We ran HSE06 hybrid DFT on delafossite CuGaO2 (space group R-3m) (-0.75% uniaxial strain along [11-20]) and found that its strain averaged over the two transverse directions is 0.168 %.

We ran HSE06+D3 on tetradymite-type Bi2Te2Se (space group R-3m) (-1.5% uniaxial strain along [1-100]) and found that its strain averaged over the two transverse directions is 0.427 %.

We ran r2SCAN meta-GGA on Pd8Te (space group I4/mmm) (+1.5% uniaxial strain along [110]) and found that its strain averaged over the two transverse directions is -0.702 %.

When Rb2ZnSnTe4 (space group I-42m) (-1.5% uniaxial strain along [001]) is calculated with HSE06 hybrid DFT, the strain averaged over the two transverse directions is 0.253 %.

When BaBi2Al2O7 (space group R32) (-2% uniaxial strain along [0001]) is calculated with HSE06 hybrid DFT, the strain averaged over the two transverse directions is 0.341 %.

When hexagonal HfB2 (+1% uniaxial strain along [0001]) is calculated with r2SCAN meta-GGA, the strain averaged over the two transverse directions is -0.168 %.

When Al5PAs4 (space group R-3m) (+1.2% uniaxial strain along [0001]) is calculated with r2SCAN meta-GGA, the strain averaged over the two transverse directions is -0.329 %.

When In2Ir2Ca (space group I4/mmm) (+2% uniaxial strain along [001]) is calculated with r2SCAN meta-GGA, the strain averaged over the two transverse directions is -0.931 %.

We ran HSE06 hybrid DFT on HfCdCu2Se4 (space group I-42m) (-0.5% uniaxial strain along [001]) and found that its strain averaged over the two transverse directions is 0.181 %.

When AgCaTeF (space group P4/nmm) (+0.5% uniaxial strain along [001]) is calculated with HSE06 hybrid DFT, the strain averaged over the two transverse directions is -0.151 %.

We ran r2SCAN meta-GGA on Ge3Si4C3 (space group R3m) (+4.5% uniaxial strain along [11-20]) and found that its strain averaged over the two transverse directions is -0.750 %.

When Ni2CoRuSi8 (space group R-3m) (-3% uniaxial strain along [1-100]) is calculated with DFT (PBEsol), the strain averaged over the two transverse directions is 1.044 %.

We ran DFT (PBEsol) on PbSb2O6 (space group P-31m) (-0.75% uniaxial strain along [1-100]) and found that its strain averaged over the two transverse directions is 0.288 %.

We ran r2SCAN meta-GGA on Pt7Cr (space group I4/mmm) (+1.5% uniaxial strain along [001]) and found that its strain averaged over the two transverse directions is -0.530 %.

When Zr2Ta3Cr (space group R-3m) (+2.4% uniaxial strain along [1-100]) is calculated with r2SCAN meta-GGA, the strain averaged over the two transverse directions is -0.771 %.

When chalcopyrite GaAgTe2 (+0.5% uniaxial strain along [110]) is calculated with HSE06 hybrid DFT, the strain averaged over the two transverse directions is -0.159 %.

We ran r2SCAN meta-GGA on Ni6AlTe2 (space group I4mm) (+1.5% uniaxial strain along [001]) and found that its strain averaged over the two transverse directions is -0.616 %.

When μ-Co7Mo6 (+2.4% uniaxial strain along [0001]) is calculated with r2SCAN meta-GGA, the strain averaged over the two transverse directions is -0.658 %.

We ran r2SCAN meta-GGA on Ni3In (space group P63/mmc) (-2.4% uniaxial strain along [0001]) and found that its strain averaged over the two transverse directions is 0.776 %.

When CuPdZr2 (space group P4/mmm) (-1% uniaxial strain along [110]) is calculated with r2SCAN meta-GGA, the strain averaged over the two transverse directions is 0.432 %.

We ran HSE06 hybrid DFT on wurtzite CdSe (space group P6_3mc) (+2.4% uniaxial strain along [1-100]) and found that its strain averaged over the two transverse directions is -0.827 %.

When SnInNiPd (space group P4mm) (-2.4% uniaxial strain along [001]) is calculated with r2SCAN meta-GGA, the strain averaged over the two transverse directions is 0.991 %.

When Ir2Rh3Ag (space group P3m1) (-1.5% uniaxial strain along [0001]) is calculated with r2SCAN meta-GGA, the strain averaged over the two transverse directions is 0.438 %.

When SnCaTeO6 (space group P312) (+1% uniaxial strain along [1-100]) is calculated with HSE06 hybrid DFT, the strain averaged over the two transverse directions is -0.322 %.